Computed values

We ran PBE0-D3(BJ) on r2SCAN+rVV10 geometries on one HF molecule in a-C:H (36 at.% H, C96H54) (most stable site in a single supercell, center 2.75 Å from the nearest unperturbed host atom, shortest guest–host distance d(H–C) = 2.04 Å) (remark: not checked against measurements; the glass is a bond-switching model) and found that its solution energy (from the free gas, negative if bound) is -0.50 eV.

We ran r2SCAN+rVV10 on monoclinic (P21/c) Hf0.5Zr0.5O2 with Sc on 12.5% of the cation sites and Ta on 12.5% of the cation sites (stress-free, one quasi-random Hf12Zr12Sc4Ta4O64 cell) and found that its density is 7.860 g/cm³ and its effective polar phonon frequency is 347 cm-1.

When N2H4 adsorbed on Rh(111) already carrying 7.9 NH adsorbates per square nanometre (surface cell area 1.01 nm²) is calculated with RPBE//rev-vdW-DF2 (remark: the same calculation in rev-vdW-DF2 missed its lab check on clean surfaces; the layer rearranges into a higher form than its reference, and a lower one may exist), the adsorption energy (negative if bound) is 0.47 eV and the change in adsorption energy from the clean surface (positive if weaker) is 1.07 eV.

We ran r2SCAN+rVV10 on an inhibitor layer of 1,3-dimethylimidazol-2-ylidene (bound by IMe → C5H7N2* + ½ H2) on clean TiN(100) (surface cell area 1.78 nm², 0.6 molecules nm⁻²) and found that its work function is 2.46 eV.

We ran DFT (r2SCAN) on B on Ge's site in diamond-cubic Ge (Fd-3m) (at the measured lattice, charge -1) (remark: such values missed their lab check; one k-point can split like atoms by about 0.3 eV) and found that its initial-state Ge 2p binding-energy shift from the perfect crystal (mean over 4 atoms 2.1 Å from the defect's centre) is -0.26 eV, its initial-state Ge 2p binding-energy shift from the perfect crystal (mean over 11 atoms 3.9 Å from the defect's centre) is -0.22 eV and its initial-state Ge 2p binding-energy shift from the perfect crystal (mean over 4 atoms 4.7 Å from the defect's centre) is -0.23 eV.

We ran PBE0-D3(BJ)//ωB97X-D3(BJ) on the gas-phase electron–Se(CF3)Cl collision process yielding the Se(CF3)⁺ fragment ion, a neutral Cl atom and 2 free electrons (remark: not checked against measurements) and found that its thermochemical threshold energy at 0 K is 12.51 eV.

When the vapor-phase elimination of atomic F from TaF5(AsH3) to give TaF4(AsH3) is calculated with PBE0-D3(BJ)//ωB97X-D3(BJ) (remark: not checked against measurements), the bond dissociation energy at 0 K is 6.03 eV.

We ran hybrid DFT (HSE06) on a vacancy of B in cubic BAs (F-43m) (net spin 3 μB at charge 0 and 2 μB at charge -1) (remark: the spin is unsure; such barriers missed their lab check, and real ones can be far lower) and found that its Marcus capture barrier (electron capture at charge 0) is 1.42 eV and its Marcus capture barrier (hole capture at charge -1) is 0.53 eV.

We ran HISS + transition-state theory with r2SCAN prefactors on interstitial H in amorphous Ga-Zn oxide (Ga:Zn = 5:1) (mean over sites) (remark: a learned potential made the glass; not checked against measurements) and found that its log10 of the lowest-barrier hop's rate per second (charge +1, the proton moves to another O, at 100 °C) is 3.9, its log10 of the lowest-barrier hop's rate per second (charge +1, the proton moves to another O, at 250 °C) is 6.5 and its log10 of the lowest-barrier hop's rate per second (charge +1, the proton moves to another O, at 400 °C) is 7.9.

When the Ca–Re pair (neutral atoms, isolated) (lowest-energy state found, zero impact parameter, as a function of c.m. collision energy) is calculated with scalar-relativistic LDA (remark: not checked against measurements; lacks spin-orbit coupling, which matters here), the distance of closest approach (at 1 eV) is 1.793 Å, the distance of closest approach (at 3 eV) is 1.689 Å, the distance of closest approach (at 10 eV) is 1.513 Å, the distance of closest approach (at 30 eV) is 1.314 Å and the distance of closest approach (at 100 eV) is 1.063 Å.

When the reaction [C4H9S]* + MoCl5 → Cl* + [C4H9S]MoCl4 at a full inhibitor layer of butanethiol (bound by BuSH → C4H9S* + H*; 5.1 per nm²) on clean C54-TiSi2(001) (1.57 nm² slab cell, gas phase at 10 Pa) is calculated with transition-state theory on r2SCAN+rVV10 (remark: not checked against measurements; each molecule is taken to wait as the bound ion; from a constrained structure, not a true saddle; other bonds change too; the adsorbed precursor is ionized, so this holds only at about one per cell; the slab has a lower form; with estimated vibrations), the log10 of the net rate per site in s⁻¹, ignoring competing reactions (250 °C) is -1.3, the log10 of the net rate per site in s⁻¹, ignoring competing reactions (400 °C) is -0.3 and the log10 of the net rate per site in s⁻¹, ignoring competing reactions (550 °C) is -0.7.

When the gas-phase silylation InCl3 + SiH2Cl2 → In(SiHCl2)Cl2 + HCl is calculated with ωB97M-V//ωB97X-D3(BJ) (remark: not checked against measurements), the reaction enthalpy at 298 K is 68.6 kJ/mol, the Gibbs energy of reaction at 100 °C and 1 bar is 70.2 kJ/mol, the Gibbs energy of reaction at 200 °C and 1 bar is 71.4 kJ/mol, the Gibbs energy of reaction at 300 °C and 1 bar is 72.5 kJ/mol and the Gibbs energy of reaction at 400 °C and 1 bar is 73.7 kJ/mol.

When the (102) surface of IrSi (Pnma) (outer planes as cut: Si/Ir/Ir/Si at depths of 0.0/0.6/1.1/1.7 Å, axes: 5.6 × 3.3 × 6.3 Å) is calculated with r2SCAN+rVV10//rev-vdW-DF2 (remark: not checked against measurements), the surface energy is 3.21 J/m2.

When the gas-phase dissociative ionization e⁻ + PCl2(NHtBu) → PCl(NHtBu)⁺ + Cl + 2 e⁻ is calculated with ωB97M-V//ωB97X-D3(BJ) (remark: not checked against measurements), the thermochemical threshold energy at 0 K is 10.02 eV.

When the gas-phase reaction TaF4(OtBu) → TaF3(OtBu) + F is calculated with ωB97M(2)//PBE0-D3(BJ), the bond dissociation enthalpy at 298 K is 585.5 kJ/mol.

We ran r2SCAN + T-matrix and Boltzmann transport on a substitutional antimony dopant (SbSi) in c-Si (+1 charge state, 1 × 10²⁰ defects per cm³, excluding phonon scattering by free carriers) (remark: this method missed its lab check on dopants that give free carriers) and found that its mean phonon-defect scattering rate from the mass change alone (1 THz) is 0.35 ns⁻¹, its mean phonon-defect scattering rate from the mass change alone (1.5 THz) is 2.4 ns⁻¹, its mean phonon-defect scattering rate from the mass change alone (2 THz) is 14 ns⁻¹, its mean phonon-defect scattering rate from the mass change alone (3 THz) is 320 ns⁻¹, its mean phonon-defect scattering rate from the mass change alone (4 THz) is 89 ns⁻¹ and its mean phonon-defect scattering rate from the mass change alone (6 THz) is 62 ns⁻¹.